Computed values

We ran rev-vdW-DF2 on HCOO on Ru(0001) with 1.9 chd nm⁻² preadsorbed (1.59 nm² cell, chd: 1,3-cyclohexadiene) and found that its minimum adsorbate–surface O–Ru distance is 2.14 angstrom, its O–C bond distance in the adsorbate is 1.27 angstrom and its C–H bond distance in the adsorbate is 1.11 angstrom.